Calculated properties

According to HSE06 hybrid DFT, arsenic on the oxygen site in rhombohedral barium metatitanate has a nearest-neighbour As–O distance, charge state +7 of 1.69 Å and an As off-site displacement, q = +7 of 1.16 Å.

According to r2SCAN meta-GGA, lead on the copper site in cuprite (red copper oxide) has a lead Bader net charge at a total defect charge of +1 of 0.87 e and a lead Bader net charge at a total defect charge of -1 of 0.34 e.

At the PBEsol ΔSCF on HSE06 geometries level, an Al atom (bonded to 1 H at 1.60 Å and 3 O at 1.72 to 1.80 Å; bonded to the added H; 4.3 Å into the amorphous Al2O3 from the interface at the Ga face (0001) of Al0.25Ga0.75N) at interstitial H (charge -1; 3.4 Å into the amorphous Al2O3 from the interface at the Ga face (0001) of Al0.25Ga0.75N) in a stack of Al2O3 film on the Al0.25Ga0.75N(0001) substrate (remark: atoms' shifts narrowly missed their lab check; one small model of the interface; the glass has partly ordered; the frozen core made Al's shifts 12% off in test molecules) shows a XPS binding-energy shift of Al 2p from the same atom's defect-free value of -0.58 eV, an Al 2p core-level shift in the initial-state approximation, with respect to the same atom in the absence of the defect of -0.41 eV and a screening part of the defect-induced Al 2p core-level shift (same atom, with vs. without the defect) of -0.17 eV.

At the optB88-vdW on rev-vdW-DF2 geometries level, an ordered monolayer of the carboxylic acid C12H24O3 (R-COOH → RCOO* + ½ H2, R = 11-hydroxyundecyl) on bare Pt(111) (5 molecules per nm², 1 per cell) (remark: not checked against measurements) shows a monolayer formation energy per molecule from the uncoated substrate and the vapor (negative values favorable) of -1.62 eV.

At the r2SCAN meta-GGA level, a complex of nitrogen on the oxygen site and tin on the indium site in c-diindium trioxide (charge +1, C1 symmetry, atom: the defect's N, with 1 Sn and 3 In as neighbours) shows an ω_E (stiffest axis, all other atoms clamped) of 604 cm^-1, a single-atom vibrational frequency along the axis of intermediate stiffness with all other atoms frozen of 464 cm^-1 and a single-atom vibrational frequency in the softest direction with all other atoms frozen of 353 cm^-1.

At the PBEsol on rescaled r2SCAN geometries level, a freestanding 0.74-nm-thick (100)-oriented thin film of Ni2Si (dinickel silicide) (Pnma, orthorhombic) (18 atomic planes, both surfaces truncated at the Ni plane 0.63 Å above the next Ni plane) (remark: not checked against measurements) shows an energy ΔE above the bulk crystalline phase (T = 0 K) of 0.383 eV per atom and an excess energy normalized by the nominal surface area at 0 K of 2.13 J m-2.

According to r2SCAN on HSE06 geometries, technetium on the silicon site in low quartz (silicon(IV) oxide) (charge 0, spin 1/2, about C2 symmetry, nucleus: Tc with 4 O at 1.85 to 1.86 Å, part of the defect and with the most spin) (remark: the ground state is unsure) has a local spin population from Voronoi analysis of 0.744 electrons.

According to r2SCAN on HSE06 geometries, a complex of gallium on the aluminum site and lithium on the aluminum site in wurtzite aluminium nitride (net charge 0, S = 1 spin state, roughly Cs-symmetric) has a total net spin on aluminum atoms of 0.00 electrons, a total net spin on gallium atoms of -0.01 electrons, a total net spin on lithium atoms of 0.06 electrons and a total net spin on nitrogen atoms of 1.95 electrons.